Computed values

[r²SCAN] Sn on W's site in amorphous W64B20N16, mean over sites (remark: not checked against measurements; a learned potential made the glass): substitution energy relative to bulk Sn and bulk W = 2.44 eV